DFT results

rev-vdW-DF2 run on adsorbed platinum cluster of 3 atoms on clean monoclinic HfO2(-111), lowest form found, unreacted with the surface (remark: the same calculation in r2SCAN+rVV10 missed its lab check; the program warned about an electronic state) finished: binding energy per atom against free atoms (positive if bound) = 4.11 eV
rev-vdW-DF2 run on Pt_4 supported on single-layer h-BN, lowest form found, unreacted with the surface (remark: the same calculation in r2SCAN+rVV10 missed its lab check; a much lower form may have been missed; the program warned about an electronic state) finished: binding energy per atom against free atoms (positive if bound) = 3.41 eV
DFT (PBEsol) run on 5-atom Nb cluster on the Cu(111) surface, lowest form found, unreacted with the surface (remark: the same calculation in r2SCAN+rVV10 missed its lab check; the program warned about an electronic state) finished: binding energy per atom against free atoms (positive if bound) = 6.16 eV
r²SCAN+rVV10 run on Pd_4 on fully CH3-terminated Si(111) (one CH3 on each top Si atom), lowest form found, unreacted with the surface (remark: this method missed its lab check; a much lower form may have been missed; rests on an intact structure that is metastable against reacting with the surface) finished: binding energy per atom against free atoms (positive if bound) = 2.20 eV, energy to split into adsorbed clusters of 2 and 2 atoms = 1.22 eV
rev-vdW-DF2 run on monolayer MoS2 with an adsorbed Sn_4 cluster, lowest form found, unreacted with the surface (remark: the same calculation in r2SCAN+rVV10 missed its lab check; the program warned about an electronic state) finished: binding energy per atom against free atoms (positive if bound) = 2.54 eV
HSE06+D3(BJ)//r²SCAN+rVV10 run on monolayer WSe2 with an adsorbed W_6 cluster, lowest form found, unreacted with the surface (remark: the same calculation in r2SCAN+rVV10 missed its lab check) finished: binding energy per atom against free atoms (positive if bound) = 4.78 eV
rev-vdW-DF2 run on a 5-atom Ni cluster on bare GaN(10-10), lowest form found, unreacted with the surface (remark: the same calculation in r2SCAN+rVV10 missed its lab check; the program warned about an electronic state) finished: binding energy per atom against free atoms (positive if bound) = 3.78 eV
DFT (PBEsol) run on a 4-atom Pt cluster on bare tetragonal W2N(001), of the β-Mo2N type, lowest form found, unreacted with the surface (remark: the same calculation in r2SCAN+rVV10 missed its lab check; rests on an intact structure that is metastable against reacting with the surface; the program warned about an electronic state; the surface is metastable, as it has a lower form) finished: binding energy per atom against free atoms (positive if bound) = 6.65 eV
RPBE run on a 6-atom Sb cluster on bare TiN(111), ending in Ti, lowest form found, unreacted with the surface (remark: the same calculation in r2SCAN+rVV10 missed its lab check; a larger cell may hold a lower, longer shape; the slab's magnetism may be an artefact) finished: binding energy per atom against free atoms (positive if bound) = 4.08 eV, energy to split into adsorbed clusters of 4 and 2 atoms = -0.64 eV, energy to split into adsorbed clusters of 3 and 3 atoms = -0.66 eV
rev-vdW-DF2 run on cluster of 3 Ni atoms on the bare GaAs(110) surface, lowest form found, including any reaction with the surface (remark: the same calculation in r2SCAN+rVV10 missed its lab check; an atom lies within the surface; it reacts with the surface, and a lower structure may well be missing; the program warned about an electronic state) finished: binding energy per atom against free atoms (positive if bound) = 4.22 eV
DFT (PBEsol) run on a 2-atom Pt cluster on bare TaC(100), lowest form found, unreacted with the surface (remark: the same calculation in r2SCAN+rVV10 missed its lab check; the program warned about an electronic state) finished: binding energy per atom against free atoms (positive if bound) = 5.78 eV
HSE06+D3(BJ)//r²SCAN+rVV10 run on 6-atom Cu cluster on clean Ge(100), p(2×2) asymmetric-dimer reconstruction, lowest form found, unreacted with the surface (remark: the same calculation in r2SCAN+rVV10 missed its lab check; an atom lies within the surface) finished: binding energy per atom against free atoms (positive if bound) = 2.95 eV, energy to split into adsorbed clusters of 4 and 2 atoms = 0.05 eV
DFT (PBEsol) run on Pt_2 cluster on the clean distorted cubic TaN(100) surface, lowest form found, unreacted with the surface (remark: the same calculation in r2SCAN+rVV10 missed its lab check; rests on an intact structure that is metastable against reacting with the surface; the program warned about an electronic state; a soft, vacancy-free slab, unlike the real crystal) finished: binding energy per atom against free atoms (positive if bound) = 5.46 eV